formula  symmetry  system  theory  remark  result
CuAl2-type iron digermanide  -  Ru_Ge defect, 1 in 16  PBEsol+DMFT  -  maximum PM-phase persistent d-shell moment 1.022 μ_B; largest equal-time local magnetic moment of any d shell 1.937 μ_B
Ti2Fe2Rh2GaAl  P-4m2, No. 115  -  PBEsol+DMFT  -  maximum PM-phase persistent d-shell moment 0.068 μ_B; largest equal-time local magnetic moment of any d shell 1.677 μ_B
V5S4  I4/m, No. 87  -  PBEsol+DMFT  -  maximum PM-phase persistent d-shell moment 0.243 μ_B; largest equal-time local magnetic moment of any d shell 1.856 μ_B
Mg2VI6  P-31m, No. 162  two-dimensional structure, 2 layers  PBEsol+DMFT  -  maximum PM-phase persistent d-shell moment 3.016 μ_B; largest equal-time local magnetic moment of any d shell 3.103 μ_B
iron(II) pyrophosphate  C2/m, No. 12  -  PBEsol+DMFT  -  maximum PM-phase persistent d-shell moment 3.874 μ_B; largest equal-time local magnetic moment of any d shell 3.891 μ_B
ZrTiN2 (0 0 1)  I41/amd, No. 141  4.4 Å film  PBEsol+DMFT  -  maximum PM-phase persistent d-shell moment 0.119 μ_B; largest equal-time local magnetic moment of any d shell 1.454 μ_B; quasiparticle mass renormalisation 1.133
Ni4ZnO8  R-3m, No. 166  neutral Zn_Ni defect (site 2 of 2), 26-atom cell  PBEsol+DMFT  not the ground state  maximum PM-phase persistent d-shell moment 1.792 μ_B; largest equal-time local magnetic moment of any d shell 1.852 μ_B
Ti2SiGe3  C222, No. 21  neutral V_Ge defect (10-fold site), 36-atom cell  PBEsol+DMFT  -  maximum PM-phase persistent d-shell moment 0.130 μ_B; largest equal-time local magnetic moment of any d shell 1.643 μ_B
CoNi6Cu  P4/mmm, No. 123  neutral Co_Ni defect (next to 4 Co and 8 Ni), 32-atom cell  PBEsol+DMFT  -  maximum PM-phase persistent d-shell moment 1.258 μ_B; largest equal-time local magnetic moment of any d shell 1.741 μ_B
LuCu6O8  Fm-3m, No. 225  Ag_Cu defect, 16.7% Ag  PBEsol+DMFT  -  maximum PM-phase persistent d-shell moment 0.570 μ_B; largest equal-time local magnetic moment of any d shell 0.888 μ_B
ScTiCu4Ga2  P4/mmm  -  PBEsol+DMFT  -  maximum PM-phase persistent d-shell moment 0.663 μ_B; largest equal-time local magnetic moment of any d shell 1.748 μ_B; quasiparticle mass renormalisation 1.397
ScNbGe (0 0 1)  I4/mmm, No. 139  22.2 Å film  PBEsol+DMFT  -  maximum PM-phase persistent d-shell moment 0.124 μ_B; largest equal-time local magnetic moment of any d shell 1.726 μ_B; quasiparticle mass renormalisation 1.042
ScIn2CrO6  R3, No. 146  Sn_Cr defect, 1 in 4  PBEsol+DMFT  -  maximum PM-phase persistent d-shell moment 2.932 μ_B; largest equal-time local magnetic moment of any d shell 3.050 μ_B
L21 MnIr2Ga  -  Cr_Mn defect, 1 in 8  PBEsol+DMFT  -  maximum PM-phase persistent d-shell moment 3.729 μ_B; largest equal-time local magnetic moment of any d shell 3.868 μ_B
Fe3GaAl2 (1 0 1)  P4/mmm, No. 123  10.8 Å film  PBEsol+DMFT  -  maximum PM-phase persistent d-shell moment 2.218 μ_B; largest equal-time local magnetic moment of any d shell 2.519 μ_B
MnAu2Ag (1 0 0)  I-4m2, No. 119  8.0 Å film  PBEsol+DMFT  -  maximum PM-phase persistent d-shell moment 4.053 μ_B; largest equal-time local magnetic moment of any d shell 4.104 μ_B